Compound  Space group  Functional  Remark  Result
BaSrPBr  R3m  vdW-DF2  without LO-TO splitting  ω_max(Γ) 229 1/cm
Y2S2Te  P-3m1, #164  MACE-MPA-0 (machine-learned potential)  -  ΔH_f -1.86 eV atom⁻¹